Simulation summary

GGA-PBEsol run on GaSbSTe2 [Imm2, #44] finished: electronic DOS in a window of about ±0.4 eV centered on the Fermi energy = 0.352 states/eV per atom
GGA-PBEsol run on HfZr4 [P-6m2, #187], Zr_Hf⁰ defect, supercell of 40 atoms finished: electronic DOS in a window of about ±0.4 eV centered on the Fermi energy = 1.121 states/eV per atom
GGA-PBEsol run on Mg6SnAs [Amm2, #38], V_Mg⁰ defect (next to 2 As and 10 Mg), supercell of 32 atoms finished: electronic DOS in a window of about ±0.4 eV centered on the Fermi energy = 0.362 states/eV per atom
GGA-PBEsol run on pyrite CoS2, Cl_S defect, substituted fraction x = 1/16 finished: electronic DOS in a window of about ±0.4 eV centered on the Fermi energy = 0.577 states/eV per atom, spin polarization near EF = 17.79 %, total magnetization of the cell = 5.613 μ_B, maximum atom-resolved spin moment = 0.786 μ_B
GGA-PBEsol run on CSi3 [P3m1, #156], C_Si⁰ defect (next to 1 C), supercell of 36 atoms finished: electronic DOS in a window of about ±0.4 eV centered on the Fermi energy = 0.216 states/eV per atom
AM05 run on Re3MoO12 [P4/mmm, #123], Cl_O defect (site 4 of 4), substituted fraction x = 1/24 finished: electronic DOS in a window of about ±0.4 eV centered on the Fermi energy = 0.244 states/eV per atom
rev-vdW-DF2 run on Ba2Mn2Bi2O [P63/mmc, #194] (remark: not the ground state) finished: electronic DOS in a window of about ±0.4 eV centered on the Fermi energy = 0.474 states/eV per atom, spin polarization near EF = -28.97 %, maximum atom-resolved spin moment = 4.035 μ_B
r2SCAN meta-GGA run on TiNbO4 [Pmma, #51] finished: electronic DOS in a window of about ±0.4 eV centered on the Fermi energy = 0.588 states/eV per atom